Calculated properties

C40 WSi2, -3.6% equibiaxial strain in (0001) / optB88-vdW / strain energy E_s 48.14 meV/atom / mean in-plane stress σ_∥ (positive = tensile) -16.85 GPa
rhombohedral Pb6SnS7 (No. 148), uniaxial strain ∥ [11-20]: -1% / GGA-PBE / strain energy E_s 0.542 meV/atom / σ_uniaxial (tensile > 0) -0.632 GPa
orthorhombic Ag3In3SnSb (No. 25), under uniaxial strain of +2.4% in the [010] direction, other dimensions fixed / GGA-PBEsol (remark: doubtful) / strain energy E_s 3.936 meV/atom
hexagonal TiMo3N4 (No. 187), +3% equibiaxial strain in (11-20) / PET-MAD-S 1.6 (machine-learned potential) / strain energy E_s 29.92 meV/atom / mean in-plane stress σ_∥ (positive = tensile) 15.90 GPa
laffittite (AgHgAsS3), -1.6% equibiaxial strain in (010) / r²SCAN / strain energy E_s 2.388 meV/atom / mean in-plane stress σ_∥ (positive = tensile) -1.018 GPa
ZrTiO4 (Cmmm), +2.25% uniaxial strain along [010], other dimensions held / PET-OMAD-S (machine-learned potential) / strain energy E_s 7.175 meV/atom / σ_uniaxial (tensile > 0) 8.630 GPa
orthorhombic Cd2ZnSeTe2 (No. 44), [010]–[001] shear strain: +6.75% / Stillinger-Weber (force field) / strain energy E_s 12.23 meV/atom / shear stress σ_s 1.943 GPa
orthorhombic ordered Hf0.25Zr0.5Ti0.25O2 (No. 21), uniaxial strain ∥ [100]: -2% / r²SCAN / strain energy E_s 2.302 meV/atom / σ_uniaxial (tensile > 0) -2.616 GPa
cubic ordered BaZr0.5Ti0.5O3 (No. 225), +3% equibiaxial strain in (001) / rigid-ion Morse (force field) / strain energy E_s 18.74 meV/atom / mean in-plane stress σ_∥ (positive = tensile) 6.889 GPa
Ta2NbW2C5 (C2/m), +1.5% uniaxial strain along [001], other dimensions held / PET-OMAD-S (machine-learned potential) / strain energy E_s 3.236 meV/atom / σ_uniaxial (tensile > 0) 6.411 GPa
monoclinic Au7Cu3 (No. 5), +3% equibiaxial strain in (100) / EAM (force field) / strain energy E_s 10.85 meV/atom / mean in-plane stress σ_∥ (positive = tensile) 3.726 GPa
hexagonal SrCuSb (No. 194), uniaxial strain ∥ [0001]: -2% / revPBE / strain energy E_s 2.653 meV/atom / σ_uniaxial (tensile > 0) -1.131 GPa
trigonal GaAlNAs (No. 156), under uniaxial strain of +4.5% in the [1-100] direction, other dimensions fixed / rev-vdW-DF2 (remark: doubtful) / strain energy E_s 12.04 meV/atom
ordered WTe1.5S0.5, atomically thin sheet, biaxial strain ε_∥ = +3% / Stillinger-Weber (force field) / strain energy E_s 19.86 meV/atom / mean in-plane stress (σ_xx + σ_yy)/2 (negative in compression) 2.879 N/m
trigonal ordered Sn0.8Ge0.2SSe (No. 156), -4.5% equibiaxial strain in (0001) / PBE+D3(BJ) / strain energy E_s 45.27 meV/atom / mean in-plane stress σ_∥ (positive = tensile) -7.333 GPa
CdHg3Se2Te2 (Pm), -3.6% biaxial strain in the (001) plane, other dimensions held / GGA-PBEsol / strain energy E_s 27.77 meV/atom / mean in-plane stress σ_∥ (positive = tensile) -3.627 GPa
L10 NiCu, -0.8% equibiaxial strain in (001) / PET-OMat-S (machine-learned potential) / strain energy E_s 0.746 meV/atom / mean in-plane stress σ_∥ (positive = tensile) -1.379 GPa
orthorhombic Cd2HgS3 (No. 44), -1.5% equibiaxial strain in (001) / Stillinger-Weber (force field) / strain energy E_s 3.849 meV/atom / mean in-plane stress σ_∥ (positive = tensile) -1.676 GPa
Sr2MgGe2O7 melilite, uniaxial strain ∥ [001]: -0.5% / r²SCAN / strain energy E_s 0.204 meV/atom / σ_uniaxial (tensile > 0) -0.584 GPa
trigonal ordered In0.5Ga0.5P0.5As0.5 (No. 156), +2.4% equibiaxial strain in (0001) / GGA-PBEsol / strain energy E_s 11.26 meV/atom / mean in-plane stress σ_∥ (positive = tensile) 3.061 GPa
GaN, +1.5% equibiaxial strain in (0001) / GGA-PBE / strain energy E_s 5.873 meV/atom / mean in-plane stress σ_∥ (positive = tensile) 5.319 GPa
monoclinic PbGe5 (No. 12), uniaxial strain ∥ [100]: -1.5% / GGA-PBE (remark: doubtful) / strain energy E_s 1.499 meV/atom
trigonal CSi3 (No. 156), [0001]–[1-100] shear strain: +1.8% / PET-OMAD-S (machine-learned potential) / strain energy E_s 1.070 meV/atom / shear stress σ_s 1.196 GPa
alpha-quartz SiO2 (P3221), +2% biaxial strain in the (0001) plane, other dimensions held / GGA-PBEsol / strain energy E_s 1.615 meV/atom / mean in-plane stress σ_∥ (positive = tensile) 1.355 GPa